Relaxed structures from a DFT study of interstitial Ag at the Zn core of the 30° Shockley partial in ZnS (F-43m)

They can include metastable forms and reference structures, such as a clean host or a free molecule. Learned potentials proposed many of the starting structures, and made any amorphous part.

The defect in the perfect supercell (AgS288Zn288, charge -3), relaxed in r2SCAN:
577
Lattice="19.8046 -18.672 0 19.8046 18.672 0 0 0 15.2456" pbc="T T T"
S 19.878 -16.312 0.009
Zn 22.067 -15.543 0.009
S 15.41 -13.228 0.001
S 22.031 -13.213 0.004
Zn 17.606 -12.447 0.001
Zn 24.228 -12.447 0.004
S 10.998 -10.139 -0.001
S 17.598 -10.112 0.003
S 24.199 -10.118 0.002
Zn 13.196 -9.356 0
Zn 26.399 -9.351 0.002
Zn 19.797 -9.337 0.003
S 13.194 -7.019 0
S 19.785 -7.005 0.002
S 26.366 -7.025 0.004
Zn 8.799 -6.239 -0.001
Zn 15.391 -6.236 0.001
Zn 21.985 -6.228 0.003
S 8.803 -3.904 0
S 15.39 -3.902 0
S 21.969 -3.896 0.003
S 28.496 -3.936 0.017
Zn 30.698 -3.163 0.018
Zn 4.41 -3.115 0.002
Zn 11.001 -3.124 0
Zn 17.587 -3.118 0.001
Zn 24.169 -3.12 0.004
S 4.442 -0.781 0.008
S 11.01 -0.79 0
S 17.588 -0.784 0
S 24.15 -0.786 0.007
Zn 6.636 -0.005 0.003
Zn 13.205 -0.006 -0.001
Zn 19.785 0.001 -0.001
Zn 26.352 -0.013 0.014
S 6.627 2.328 0.004
S 13.209 2.328 0.001
S 19.796 2.335 -0.001
S 26.393 2.324 0.003
Zn 8.824 3.105 0.003
Zn 15.406 3.113 -0.001
Zn 21.998 3.112 -0.001
S 8.814 5.436 0.003
S 15.405 5.445 0.001
S 21.999 5.446 -0.001
S 28.601 5.431 0
Zn 11.014 6.214 0.004
Zn 17.602 6.235 -0.001
S 11.005 8.542 0.003
S 17.599 8.568 0
S 24.2 8.554 -0.001
Zn 13.208 9.324 0.008
Zn 19.799 9.346 -0.001
S 13.202 11.647 0.007
S 19.8 11.678 0
S 26.402 11.661 -0.001
Zn 22 12.451 0
S 22.014 14.785 0.003
Zn 17.618 15.59 0
S 30.552 -0.801 0.11
S 37.628 -0.757 0.091
Zn 0.176 0.025 0.052
Zn 18.724 -15.567 1.9
S 18.711 -13.23 1.904
S 25.324 -13.225 1.91
Zn 14.298 -12.469 1.902
Zn 20.909 -12.453 1.906
S 14.295 -10.13 1.907
S 20.897 -10.119 1.907
S 27.509 -10.117 1.907
Zn 16.493 -9.347 1.909
Zn 23.097 -9.343 1.908
S 9.897 -7.021 1.905
S 16.489 -7.013 1.908
S 23.08 -7.011 1.909
S 29.698 -7.005 1.902
Zn 12.096 -6.24 1.905
Zn 18.687 -6.231 1.909
Zn 25.281 -6.233 1.909
Zn 31.901 -6.215 1.897
S 5.508 -3.898 1.907
S 12.098 -3.905 1.905
S 18.681 -3.897 1.908
S 25.25 -3.903 1.917
S 31.895 -3.889 1.899
Zn 7.708 -3.123 1.907
Zn 14.294 -3.122 1.905
Zn 20.878 -3.115 1.909
Zn 27.451 -3.12 1.921
Zn 34.1 -3.091 1.871
S 7.724 -0.789 1.91
S 14.299 -0.787 1.904
S 20.871 -0.781 1.908
S 34.125 -0.766 1.872
Zn 3.377 0.004 1.929
Zn 9.919 -0.008 1.907
Zn 16.494 -0.001 1.903
Zn 23.069 -0.001 1.911
Zn 36.334 -0.007 1.887
S 3.342 2.337 1.917
S 9.918 2.326 1.909
S 16.502 2.332 1.905
S 23.091 2.334 1.907
S 29.689 2.341 1.921
S 36.33 2.331 1.9
Zn 5.536 3.115 1.912
Zn 12.115 3.108 1.908
Zn 18.699 3.118 1.903
Zn 25.297 3.106 1.905
Zn 31.919 3.06 1.88
S 12.111 5.44 1.91
S 25.298 5.442 1.904
S 31.907 5.412 1.901
S 18.7 5.452 1.905
Zn 7.718 6.224 1.908
Zn 14.31 6.223 1.909
Zn 20.9 6.229 1.903
Zn 27.503 6.212 1.901
S 27.5 8.548 1.904
S 14.307 8.552 1.914
S 20.899 8.562 1.904
Zn 9.905 9.338 1.904
Zn 23.1 9.335 1.903
Zn 29.705 9.315 1.904
Zn 16.499 9.358 1.903
S 16.491 11.689 1.895
S 23.102 11.668 1.905
Zn 25.303 12.441 1.905
Zn 18.695 12.457 1.907
S 18.716 14.786 1.913
Zn 20.916 15.556 1.914
S 1.198 -0.783 1.961
S 27.389 -0.789 1.95
Zn 29.573 0.011 2.001
S 19.82 -16.343 3.812
Zn 22.018 -15.566 3.813
S 15.403 -13.241 3.81
S 22.012 -13.231 3.812
Zn 17.602 -12.463 3.81
Zn 24.212 -12.451 3.812
S 10.998 -10.136 3.81
S 17.596 -10.127 3.812
S 24.204 -10.117 3.812
Zn 13.196 -9.355 3.812
Zn 19.794 -9.346 3.813
Zn 26.405 -9.336 3.811
S 13.193 -7.019 3.812
S 19.786 -7.012 3.813
S 26.396 -7.003 3.811
Zn 8.801 -6.241 3.811
Zn 15.39 -6.236 3.813
Zn 21.985 -6.231 3.815
Zn 28.6 -6.22 3.808
S 8.806 -3.906 3.811
S 15.388 -3.902 3.812
S 21.97 -3.897 3.817
S 28.589 -3.888 3.811
S 35.196 -3.877 3.801
Zn 4.411 -3.122 3.816
Zn 11.003 -3.124 3.811
Zn 17.584 -3.118 3.811
Zn 24.168 -3.115 3.822
Zn 30.799 -3.113 3.802
S 4.449 -0.788 3.832
S 11.015 -0.79 3.811
S 17.582 -0.784 3.81
S 24.141 -0.781 3.827
S 30.794 -0.779 3.822
S 37.422 -0.778 3.817
Zn 0.012 -0.006 3.817
Zn 6.639 -0.004 3.82
Zn 13.209 -0.005 3.811
Zn 19.775 0.003 3.808
Zn 26.332 0.004 3.846
Zn 33.009 -0.015 3.778
S 6.627 2.329 3.817
S 13.212 2.328 3.812
S 19.793 2.337 3.81
S 26.386 2.338 3.819
S 33.01 2.321 3.808
Zn 8.823 3.111 3.814
Zn 15.408 3.113 3.812
Zn 21.993 3.117 3.808
Zn 28.593 3.117 3.818
Zn 35.213 3.092 3.803
S 8.814 5.444 3.814
S 15.408 5.445 3.814
S 21.997 5.45 3.809
S 28.597 5.449 3.815
Zn 11.012 6.228 3.813
Zn 17.603 6.236 3.811
Zn 24.199 6.223 3.808
Zn 30.809 6.197 3.805
S 11.004 8.559 3.812
S 17.599 8.569 3.81
S 24.2 8.556 3.809
Zn 13.203 9.346 3.812
Zn 19.8 9.341 3.811
Zn 26.402 9.328 3.808
S 13.196 11.675 3.81
S 19.799 11.672 3.812
S 26.403 11.661 3.81
Zn 22.002 12.442 3.813
Zn 15.395 12.465 3.807
S 22.017 14.774 3.819
Zn 17.596 15.562 3.809
Zn 18.708 -15.573 5.717
S 18.706 -13.236 5.717
S 25.315 -13.23 5.717
Zn 14.301 -12.47 5.717
Zn 20.906 -12.457 5.717
S 14.296 -10.133 5.717
S 20.901 -10.121 5.717
S 27.507 -10.114 5.717
Zn 16.494 -9.352 5.717
Zn 23.101 -9.34 5.717
Zn 29.707 -9.33 5.717
S 9.898 -7.021 5.717
S 16.488 -7.017 5.717
S 23.094 -7.006 5.717
S 29.699 -6.999 5.717
Zn 12.095 -6.24 5.717
Zn 18.685 -6.234 5.717
Zn 25.296 -6.224 5.717
Zn 31.903 -6.216 5.717
S 5.513 -3.904 5.717
S 12.097 -3.905 5.717
S 18.676 -3.9 5.717
S 25.286 -3.89 5.717
S 31.896 -3.887 5.718
Zn 7.712 -3.126 5.717
Zn 14.294 -3.121 5.717
Zn 20.871 -3.116 5.717
Zn 27.492 -3.109 5.717
Zn 34.102 -3.108 5.717
S 1.122 -0.784 5.717
S 7.736 -0.791 5.717
S 14.299 -0.787 5.717
S 20.856 -0.782 5.717
S 27.481 -0.774 5.717
S 34.096 -0.775 5.717
Zn 3.319 -0.006 5.717
Zn 9.928 -0.005 5.717
Zn 16.494 -0.002 5.717
Zn 23.044 0.007 5.717
Zn 29.696 -0.006 5.716
Zn 36.303 -0.013 5.717
S 3.318 2.329 5.717
S 9.922 2.328 5.717
S 16.503 2.331 5.717
S 23.084 2.34 5.717
S 29.697 2.331 5.717
S 36.312 2.325 5.717
Zn 5.517 3.108 5.717
Zn 12.117 3.113 5.717
Zn 18.699 3.119 5.717
Zn 25.286 3.12 5.717
Zn 31.907 3.088 5.717
S 12.112 5.446 5.717
S 31.905 5.427 5.717
S 18.7 5.453 5.717
S 25.294 5.452 5.717
Zn 7.709 6.225 5.717
Zn 14.309 6.231 5.717
Zn 20.901 6.227 5.717
Zn 27.498 6.225 5.717
S 14.303 8.563 5.717
S 20.9 8.56 5.717
S 27.499 8.556 5.717
Zn 23.102 9.331 5.717
Zn 29.706 9.315 5.717
Zn 16.501 9.351 5.717
S 16.494 11.682 5.718
S 23.104 11.663 5.717
Zn 25.305 12.436 5.717
Zn 18.697 12.453 5.718
S 18.702 14.784 5.718
Zn 20.904 15.555 5.717
S 19.82 -16.342 7.622
Zn 22.019 -15.566 7.621
S 15.403 -13.241 7.625
S 22.012 -13.231 7.623
Zn 17.602 -12.463 7.624
Zn 24.212 -12.451 7.622
S 10.998 -10.136 7.624
S 17.596 -10.127 7.622
S 24.204 -10.117 7.622
Zn 13.196 -9.354 7.622
Zn 19.794 -9.346 7.621
Zn 26.405 -9.336 7.623
S 13.193 -7.019 7.622
S 19.786 -7.012 7.621
S 26.396 -7.003 7.623
Zn 8.801 -6.241 7.624
Zn 15.39 -6.236 7.622
Zn 21.985 -6.231 7.619
Zn 28.6 -6.22 7.627
S 8.806 -3.906 7.624
S 15.388 -3.902 7.623
S 21.97 -3.898 7.618
S 28.589 -3.888 7.623
S 35.196 -3.877 7.634
Zn 4.411 -3.122 7.619
Zn 11.003 -3.125 7.624
Zn 17.584 -3.118 7.623
Zn 24.169 -3.115 7.613
Zn 30.799 -3.112 7.632
S 4.449 -0.788 7.603
S 11.015 -0.79 7.624
S 17.582 -0.784 7.624
S 24.142 -0.782 7.607
S 30.794 -0.779 7.611
S 37.422 -0.778 7.618
Zn 0.012 -0.006 7.617
Zn 6.639 -0.005 7.615
Zn 13.209 -0.005 7.623
Zn 19.775 0.003 7.626
Zn 26.333 0.004 7.589
S 6.627 2.329 7.617
S 13.212 2.328 7.622
S 19.793 2.337 7.624
S 26.386 2.338 7.615
S 33.01 2.321 7.626
Zn 8.823 3.111 7.62
Zn 15.408 3.113 7.622
Zn 21.993 3.116 7.625
Zn 28.593 3.117 7.615
Zn 35.213 3.093 7.631
S 8.814 5.444 7.62
S 15.408 5.445 7.62
S 21.997 5.449 7.625
S 28.597 5.449 7.62
Zn 11.012 6.228 7.621
Zn 17.603 6.236 7.624
Zn 24.199 6.223 7.627
Zn 30.809 6.197 7.63
S 11.004 8.559 7.622
S 17.599 8.569 7.625
S 24.2 8.556 7.625
Zn 13.203 9.346 7.622
Zn 19.8 9.341 7.623
Zn 26.402 9.328 7.626
S 13.196 11.675 7.625
S 19.799 11.672 7.623
S 26.403 11.661 7.625
Zn 22.002 12.442 7.622
Zn 15.395 12.465 7.628
S 22.017 14.773 7.616
Zn 17.596 15.562 7.625
Zn 33.009 -0.015 7.656
Zn 29.574 0.012 9.433
Zn 18.724 -15.567 9.535
S 18.711 -13.23 9.53
S 25.324 -13.225 9.524
Zn 14.298 -12.469 9.532
Zn 20.909 -12.453 9.528
S 14.295 -10.13 9.527
S 20.897 -10.12 9.527
S 27.509 -10.117 9.527
Zn 16.493 -9.347 9.526
Zn 23.097 -9.343 9.526
S 9.898 -7.021 9.53
S 16.489 -7.013 9.526
S 23.081 -7.011 9.525
S 29.698 -7.005 9.532
Zn 12.096 -6.24 9.529
Zn 18.687 -6.231 9.525
Zn 25.281 -6.233 9.525
Zn 31.901 -6.215 9.537
S 5.508 -3.898 9.528
S 12.098 -3.905 9.53
S 18.681 -3.897 9.527
S 25.251 -3.903 9.517
S 31.895 -3.888 9.536
Zn 7.708 -3.124 9.528
Zn 14.294 -3.122 9.529
Zn 20.878 -3.115 9.525
Zn 27.451 -3.119 9.513
S 1.198 -0.783 9.473
S 7.724 -0.789 9.525
S 14.299 -0.787 9.53
S 20.871 -0.781 9.526
S 27.39 -0.789 9.484
Zn 3.377 0.004 9.505
Zn 9.919 -0.008 9.527
Zn 16.494 -0.001 9.531
Zn 23.069 -0.001 9.523
Zn 36.334 -0.007 9.548
S 3.342 2.337 9.517
S 9.918 2.326 9.525
S 16.502 2.332 9.529
S 23.092 2.334 9.527
S 29.689 2.341 9.512
S 36.33 2.331 9.534
Zn 5.536 3.114 9.522
Zn 12.115 3.108 9.526
Zn 18.699 3.118 9.53
Zn 25.297 3.106 9.529
S 12.112 5.44 9.524
S 25.298 5.442 9.53
S 31.907 5.412 9.533
S 18.7 5.452 9.529
Zn 7.718 6.224 9.526
Zn 14.31 6.223 9.525
Zn 20.9 6.229 9.531
Zn 27.503 6.212 9.533
S 27.501 8.548 9.531
S 14.307 8.552 9.521
S 20.899 8.562 9.531
Zn 9.905 9.338 9.53
Zn 23.1 9.335 9.531
Zn 29.705 9.315 9.531
Zn 16.499 9.358 9.531
S 16.491 11.689 9.54
S 23.102 11.668 9.53
Zn 25.303 12.44 9.53
Zn 18.695 12.457 9.528
S 18.717 14.786 9.522
Zn 20.916 15.556 9.521
Zn 34.1 -3.091 9.564
S 34.125 -0.766 9.562
Zn 31.919 3.06 9.553
S 30.553 -0.801 11.324
S 37.628 -0.758 11.343
S 19.878 -16.313 11.425
Zn 22.067 -15.543 11.426
S 15.41 -13.228 11.434
S 22.031 -13.213 11.431
Zn 17.606 -12.447 11.433
Zn 24.228 -12.447 11.431
S 10.998 -10.139 11.435
S 17.598 -10.112 11.431
S 24.199 -10.118 11.432
Zn 13.196 -9.356 11.434
Zn 26.399 -9.351 11.432
Zn 19.797 -9.337 11.431
S 13.194 -7.019 11.434
S 19.785 -7.005 11.432
S 26.366 -7.025 11.431
Zn 28.57 -6.255 11.437
Zn 8.799 -6.239 11.435
Zn 15.391 -6.236 11.434
Zn 21.985 -6.229 11.431
S 8.803 -3.904 11.435
S 15.39 -3.902 11.434
S 21.969 -3.897 11.431
S 28.496 -3.936 11.418
Zn 30.698 -3.163 11.417
Zn 4.41 -3.115 11.432
Zn 11.001 -3.124 11.435
Zn 17.587 -3.118 11.434
Zn 24.169 -3.12 11.43
S 4.442 -0.781 11.426
S 11.01 -0.79 11.434
S 17.588 -0.784 11.435
S 24.15 -0.786 11.427
Zn 0.176 0.025 11.382
Zn 6.636 -0.005 11.431
Zn 13.206 -0.006 11.435
Zn 19.785 0.001 11.434
Zn 26.353 -0.013 11.42
S 6.627 2.328 11.43
S 13.209 2.328 11.433
S 19.796 2.335 11.435
S 26.393 2.324 11.431
S 33.04 2.293 11.446
Zn 8.824 3.105 11.431
Zn 15.406 3.113 11.434
Zn 21.998 3.112 11.435
Zn 28.605 3.09 11.437
S 8.814 5.436 11.431
S 15.405 5.445 11.433
S 21.999 5.446 11.435
S 28.601 5.431 11.434
Zn 11.014 6.214 11.43
Zn 17.602 6.235 11.435
Zn 24.202 6.219 11.436
Zn 30.809 6.194 11.438
S 11.004 8.542 11.431
S 17.599 8.568 11.435
S 24.2 8.554 11.436
Zn 13.208 9.325 11.426
Zn 19.799 9.346 11.436
Zn 26.402 9.326 11.436
S 13.202 11.647 11.428
S 19.799 11.678 11.435
S 26.402 11.661 11.436
Zn 22 12.451 11.434
S 22.014 14.785 11.432
Zn 17.618 15.59 11.435
S 35.218 -3.851 11.459
Zn 35.233 3.097 11.452
Zn 15.385 12.494 11.454
Zn 33.228 -0.065 11.642
Zn 18.852 -15.45 13.34
S 25.314 -13.238 13.34
S 18.762 -13.14 13.34
Zn 14.299 -12.47 13.34
Zn 20.959 -12.405 13.34
S 27.477 -10.154 13.34
S 14.296 -10.13 13.34
S 20.913 -10.084 13.34
Zn 16.493 -9.347 13.34
Zn 23.113 -9.326 13.34
S 29.623 -7.096 13.34
S 9.898 -7.021 13.34
S 16.489 -7.012 13.34
S 23.082 -7 13.34
Zn 31.836 -6.378 13.34
Zn 12.096 -6.24 13.34
Zn 18.687 -6.231 13.34
Zn 25.283 -6.232 13.34
S 31.697 -4.107 13.34
S 5.506 -3.896 13.34
S 12.098 -3.905 13.34
S 18.681 -3.897 13.34
S 25.247 -3.904 13.34
Zn 7.706 -3.123 13.34
Zn 14.295 -3.122 13.34
Zn 20.879 -3.116 13.34
Zn 27.453 -3.131 13.34
Zn 34.219 -2.807 13.34
Ag 32.039 -1.528 13.34
S 1.179 -0.766 13.34
S 7.723 -0.788 13.34
S 14.3 -0.787 13.34
S 20.875 -0.782 13.34
S 27.39 -0.801 13.34
S 34.85 -0.508 13.34
Zn 3.368 0.004 13.34
Zn 9.918 -0.008 13.34
Zn 16.495 -0.002 13.34
Zn 23.075 -0.005 13.34
Zn 29.59 -0.026 13.34
Zn 36.924 0.219 13.34
S 3.341 2.337 13.34
S 9.917 2.326 13.34
S 16.502 2.332 13.34
S 23.094 2.33 13.34
S 29.699 2.316 13.34
S 36.476 2.505 13.34
Zn 5.536 3.105 13.34
Zn 12.114 3.108 13.34
Zn 18.7 3.117 13.34
Zn 25.301 3.1 13.34
Zn 31.924 3.056 13.34
S 12.11 5.439 13.34
S 25.3 5.437 13.34
S 31.908 5.41 13.34
S 18.7 5.451 13.34
Zn 7.708 6.195 13.34
Zn 14.308 6.225 13.34
Zn 20.9 6.228 13.34
Zn 27.505 6.208 13.34
S 27.501 8.545 13.34
S 14.304 8.554 13.34
S 20.899 8.562 13.34
Zn 9.873 9.268 13.34
Zn 23.1 9.336 13.34
Zn 29.705 9.314 13.34
Zn 16.498 9.353 13.34
S 16.5 11.684 13.34
S 23.101 11.67 13.34
Zn 25.302 12.442 13.34
Zn 18.698 12.468 13.34
S 18.72 14.799 13.34
Zn 20.919 15.571 13.34
Zn 33.228 -0.065 15.038
Zn 28.569 -6.255 15.243
S 35.218 -3.85 15.221
S 33.04 2.293 15.234
Zn 28.604 3.09 15.242
Zn 35.233 3.097 15.228
Zn 24.202 6.219 15.243
Zn 30.809 6.194 15.241
Zn 26.402 9.326 15.244
Zn 15.386 12.494 15.227
